ordered K1.5Na1.5Cu3As2 in Cm, -1.5% (001) biaxial strain | DFT (PBEsol) | longest distance from Na to its first shell of neighbours 3.839 Å | strain normal to the (001) plane 1.880 %
AgLiNa6S4 in C2/m, +1% (010) biaxial strain | DFT (PBEsol) | longest distance from Na to its first shell of neighbours 3.491 Å | strain normal to the (010) plane -0.933 %